Computed values

With r2SCAN, we obtain for Re at the Σ5 (001) twist GB in bcc Mo (optimal segregation site, A = 0.99 nm² per solute atom) a r$_{min}$(Re–Mo) measured from the solute of 2.54 Å, a Bader partial charge of the Re impurity atom of -0.77 e and an atomic volume of the Re solute (Voronoi) of 15.5 Å3.
With r2SCAN, we obtain for rhenium segregated at the Mo(110)∥Si-terminated 3C-SiC(111) coincidence interface (lowest-energy site, one solute atom per 0.84 nm², 6:5 surface unit cell match, twist angle 19.5°, SiC strain 2.3% and 0.2%) (remark: an idealized interface, with no sites tried inside the SiC) a r$_{min}$(Re–Mo) measured from the solute of 2.60 Å, a Bader partial charge of the Re impurity atom of -0.80 e, a local magnetic moment of the Re solute from Hirshfeld analysis of 0.00 Bohr magnetons and an atomic volume of the Re solute (Voronoi) of 15.7 Å3.